[DFT-HSE06] RbKPtTe2 [Imm2]: calculated band gap = 1.6 eV
[DFT-HSE06] ThRb2F6 [P-62m]: calculated band gap = 8.8 eV